First-principles data

NiIr₅ (P4/mmm) by DFT-r2SCAN => density of electronic states g(E) within roughly 0.4 eV on either side of the Fermi level 1.005 states/eV per atom
Al₃Ti₆C₂N (Cm) by AM05 => density of electronic states g(E) within roughly 0.4 eV on either side of the Fermi level 0.445 states/eV per atom
Ti2MoC2Si (P63mc) by N12 => density of electronic states g(E) within roughly 0.4 eV on either side of the Fermi level 0.384 states/eV per atom
WC-type TaN by DFT (LDA) => density of electronic states g(E) within roughly 0.4 eV on either side of the Fermi level 0.069 states/eV per atom
ScFe₂CrN (P4/mmm) by GAM => density of electronic states g(E) within roughly 0.4 eV on either side of the Fermi level 0.924 states/eV per atom, spin polarization ratio near the Fermi energy 3.48 %, highest spin moment of any atom 2.524 μB
Sn₂Nb₃S₅Se₅ (P3m1) by rVV10 => density of electronic states g(E) within roughly 0.4 eV on either side of the Fermi level 0.441 states/eV per atom, Hill-averaged shear modulus GH 24.16 GPa, Hill Young's modulus EH 60.69 GPa, elastic stiffness c11 123.7 GPa, elastic stiffness c12 31.59 GPa, elastic stiffness c13 15.83 GPa
HfIr2Pt (Cmmm) by SCAN+rVV10 => density of electronic states g(E) within roughly 0.4 eV on either side of the Fermi level 0.379 states/eV per atom
CoRuLaB₂ (I-4m2) by optPBE-vdW => density of electronic states g(E) within roughly 0.4 eV on either side of the Fermi level 0.490 states/eV per atom